Computed values

Calculations on an extra Rb atom in amorphous Al2O3 (charge +1, Fermi level at mid-gap, mean over cells' lowest sites) with DFT (r2SCAN) (remark: not checked against measurements; a learned potential made the glass) yield a solution energy relative to bulk Rb of -0.66 eV and a solution energy relative to a free Rb atom of -1.41 eV.
With transition-state theory on HSE06-D3(BJ)//r2SCAN+rVV10, we obtain for the reaction HfCl4 → HfCl3* + Cl* at a full inhibitor layer of aniline (bound by aniline + OH* → C6H6N* + H2O; 3.6 per nm²), less one molecule per cell, on wurtzite CoO(0001) with 5.7 bridging OH per nm² (a model of cobalt's native oxide) (1.40 nm² cell, gas at 10 Pa) (remark: not checked against measurements; with estimated vibrations) a log10 of the forward rate constant from the adsorbed state (s⁻¹) at 250 °C of 10.8.
With PBEsol on rescaled r2SCAN geometries (VASP), we obtain for Sn_Ge at the (111) extrinsic stacking fault in Ge (germanium) (space group Fd3̄m) (q = 0) (remark: not checked against measurements) a ΔE_seg (site adjacent to the fault plane, nearest position, negative = segregation favored) of -0.011 eV and a minimum segregation energy among sites near the fault, negative if attractive of -0.027 eV.
With r2SCAN+rVV10, we obtain for a Pca2_1 Hf₀.₅Zr₀.₅O₂(001) ferroelectric capacitor with Mo(001) electrodes under short-circuit boundary conditions (8 cation planes thick, ordered alloy, bcc Mo strained to fit the film, abrupt single-domain model, polarization counted from cubic fluorite, planes counted from the interface that the polarization points away from) (remark: not checked against measurements; the electrode is strained by up to 5.6%) a local density of states at the Fermi energy in cation plane 7 of 0.011 per eV per cation and a local density of states at the Fermi energy in cation plane 8 of 0.20 per eV per cation.